According to MACE-MPA-0 (machine-learned potential), CaHfGeO5 (space group C2/c) ((001) biaxial strain, ε = +1%) has an energy relative to the unstrained cell of 1.666 meV/atom and a mean in-plane stress, positive in tension of 1.920 GPa.
At the optB86b-vdW level, ZnO (space group F-43m) (uniaxial strain ε = -2.4% along [110]) shows an energy relative to the unstrained cell of 2.497 meV/atom and a uniaxial stress, positive in tension of -2.671 GPa.
According to PBEsol, InAl5AsSb5 (space group P3m1) ((11-20) biaxial strain, ε = +3%) has an energy relative to the unstrained cell of 17.22 meV/atom and a mean in-plane stress, positive in tension of 3.085 GPa.
According to r2SCAN+D3(BJ), InTe (space group R3m) ((0001) biaxial strain, ε = -1.5%) has an energy relative to the unstrained cell of 3.547 meV/atom and a mean in-plane stress, positive in tension of -1.065 GPa.
According to PBEsol, SnCd4Se5 (space group I-4) ((001) biaxial strain, ε = +2%) has an energy relative to the unstrained cell of 2.219 meV/atom and a mean in-plane stress, positive in tension of 0.587 GPa.
At the PET-OMAD-S (machine-learned potential) level, InGaAl2N4 (space group R3m) (-2.4% biaxial strain in the (0001) plane) shows an energy relative to the unstrained cell of 16.72 meV/atom and a mean in-plane stress, positive in tension of -9.764 GPa.
At the r²SCAN level, LiHfIrGe (space group F-43m) (sheared by +1.5% between the [001] and [110] axes) shows an energy relative to the unstrained cell of 1.151 meV/atom and a shear stress of 1.636 GPa.
At the MS-B86bl level, MgAl2O4 spinel (-2.4% biaxial strain in (111), no Poisson relaxation) shows an energy relative to the unstrained cell of 17.90 meV/atom and a mean in-plane stress, positive in tension of -12.51 GPa.
At the PBEsol level, černýite (Cu2CdSnS4) (uniaxial strain ε = +1.2% along [100]) shows an energy relative to the unstrained cell of 0.390 meV/atom and a uniaxial stress, positive in tension of 0.511 GPa.
At the r²SCAN level, NiAu3 (space group P4/mmm) (-4.5% biaxial strain in the (001) plane) (remark: doubtful) shows an energy relative to the unstrained cell of 13.57 meV/atom.
At the PBEsol level, Sr2RuH6 (space group Fm-3m) (+3% biaxial strain in the (001) plane) shows an energy relative to the unstrained cell of 7.607 meV/atom and a mean in-plane stress, positive in tension of 3.302 GPa.
According to LDA, CsKPdCl4 (space group Pmmm) ((001) biaxial strain, ε = -3%) has an energy relative to the unstrained cell of 6.503 meV/atom and a mean in-plane stress, positive in tension of -1.234 GPa.
According to r²SCAN, B2AsSb (space group R3m) (uniaxial strain ε = +1.5% along [1-100]) has an energy relative to the unstrained cell of 2.711 meV/atom and a uniaxial stress, positive in tension of 3.646 GPa.
According to r²SCAN, CsPbBr3 (space group R-3c) ((0001) biaxial strain, ε = -1.5%) has an energy relative to the unstrained cell of 1.686 meV/atom and a mean in-plane stress, positive in tension of -0.433 GPa.
At the rigid-ion Morse (force field) level, α-PbO2-type SnO2 (sheared by +5.4% between the [010] and [100] axes) shows an energy relative to the unstrained cell of 14.65 meV/atom and a shear stress of 7.290 GPa.
According to PBEsol, NaICl2 (space group C2/c) (-1% biaxial strain in the (001) plane) has an energy relative to the unstrained cell of 0.333 meV/atom and a mean in-plane stress, positive in tension of -0.186 GPa.
At the HSE06 level, SbTe5 (space group P2/m) (+3% biaxial strain in the (001) plane, other dimensions held) shows an energy relative to the unstrained cell of 13.89 meV/atom and a mean in-plane stress, positive in tension of 2.055 GPa.
According to PBEsol, NaYIn2Br6 (space group R3) (sheared by +1.8% between the [0001] and [11-20] axes) has an energy relative to the unstrained cell of 0.213 meV/atom and a shear stress of 0.113 GPa.
At the r²SCAN level, Ge3Si2 (space group R-3m) (+4.5% biaxial strain in the (0001) plane) shows an energy relative to the unstrained cell of 49.61 meV/atom and a mean in-plane stress, positive in tension of 7.431 GPa.
According to PBEsol, CdZn4O5 (space group R3m) (+1% biaxial strain in the (0001) plane) has an energy relative to the unstrained cell of 1.538 meV/atom and a mean in-plane stress, positive in tension of 1.958 GPa.
According to optPBE-vdW, ZrSnPtS6 (space group P3m1) (sheared by +0.75% between the [1-100] and [0001] axes) has an energy relative to the unstrained cell of 0.036 meV/atom and a shear stress of 0.064 GPa.
According to r²SCAN, Ba3In2O6 (space group I4/mmm) (uniaxial strain ε = +1% along [110]) has an energy relative to the unstrained cell of 0.894 meV/atom and a uniaxial stress, positive in tension of 1.639 GPa.
According to r²SCAN, KCd2InSe4 (space group I-42m) ((001) biaxial strain, ε = +2%) has an energy relative to the unstrained cell of 1.045 meV/atom and a mean in-plane stress, positive in tension of 0.320 GPa.
According to PBEsol, LiAlI4 (space group I-4) ((100) biaxial strain, ε = -1%) has an energy relative to the unstrained cell of 0.318 meV/atom and a mean in-plane stress, positive in tension of -0.132 GPa.
According to r²SCAN, BaSr2CaSe4 (space group P2/m) (-3% uniaxial strain along [100]) has an energy relative to the unstrained cell of 5.472 meV/atom and a uniaxial stress, positive in tension of -1.837 GPa.
According to r²SCAN, In4NP3 (space group R3m) (+3% biaxial strain in (0001), no Poisson relaxation) has an energy relative to the unstrained cell of 21.24 meV/atom and a mean in-plane stress, positive in tension of 4.600 GPa.
According to PBEsol+SOC, HgTe (space group F-43m) (+1.5% biaxial strain in the (110) plane, other dimensions held) has an energy relative to the unstrained cell of 4.257 meV/atom and a mean in-plane stress, positive in tension of 1.345 GPa.
At the PBEsol level, In2BP3 (space group I-4m2) (+3% uniaxial strain along [001], other dimensions held) shows an energy relative to the unstrained cell of 8.335 meV/atom and a uniaxial stress, positive in tension of 4.502 GPa.
At the r²SCAN level, Na2PdC2 (space group P-3m1) (uniaxial strain ε = -1.2% along [0001]) shows an energy relative to the unstrained cell of 2.866 meV/atom and a uniaxial stress, positive in tension of -4.509 GPa.
According to LDA, orthorhombic GeS (space group Pnma) (sheared by +4.5% between the [010] and [100] axes) (remark: doubtful: it relaxed to a cell whose proportions differ from the given one's by over 8%) has an energy relative to the unstrained cell of 3.793 meV/atom and a shear stress of 1.419 GPa.
According to PBEsol, K2CdSnS4 (space group I-42m) ((110) biaxial strain, ε = +0.5%) has an energy relative to the unstrained cell of 0.239 meV/atom and a mean in-plane stress, positive in tension of 0.306 GPa.
According to PBEsol, Rb2In2PbSn (space group P4mm) (+1.8% shear strain between [001] and [110]) has an energy relative to the unstrained cell of 0.254 meV/atom and a shear stress of 0.129 GPa.